DFT results

Compound; Symmetry; Case; Method; Remark; Result
intermetallic Ca6Sc2Cu5Au3; I4mm; -; r2SCAN meta-GGA; -; "calculated density 5.999 g/cm³; average distance from each atom to its closest neighbor 2.968 Å; lattice constant a 4.925 Å; cell length c 28.28 Å; average bond length from Au to its 8 closest atoms 3.002 Å; average bond length from Cu to its 8 closest atoms 3.022 Å"
W3Mo; Fm-3m; Ta substituting for W (next to 8 W), 1 in 24; r2SCAN meta-GGA; doubtful; average DOS within approximately ±0.4 eV of the Fermi level 0.495 states/eV per atom
intermetallic TiWCoPt; Pmmm; Ta replacing Ti (Ta_Ti), sublattice concentration 1/8; optB88-vdW; -; average DOS within approximately ±0.4 eV of the Fermi level 0.862 states/eV per atom
Ge; P43212; (100) surface, 5.9 Å film, hydrogen-capped; optB88-vdW; -; E_vac − E_CBM 3.89 eV
radium magnesium fluoride (Ra2MgF6); I4/mmm; neutral Ra vacancy (V_Ra), simulation box of 45 atoms; r2SCAN meta-GGA; -; "total magnetic moment per cell 2 μ_B; largest on-site spin moment 0.307 μ_B"
molybdenum indium oxide (MoInO4); Cmmm; (010) face, 6.8 Å thick layer; r2SCAN meta-GGA; -; calculated band gap 0.00 eV
manganese titanium sulfide (Mn2TiS4); C2/m; -; DFT-LDA; -; magnetization M 0.88 μ_B/atom
cubic rubidium lead bromide; -; -; SCAN; -; m_e* 0.22 m_e